Calculated properties

We ran GGA-PBEsol on a neutral Mo vacancy (14-fold site) in Nb3WMo4 (P4/mmm) (32-atom cell, from the pure elements) and found that its E_form is 3.77 eV.
We ran GGA-PBEsol on a neutral In-site vacancy (VIn) (site 8 of 8) in In8P3As4Sb (R3m, No. 160) (48-atom cell, from the pure elements) (remark: doubtful) and found that its E_form is 3.97 eV.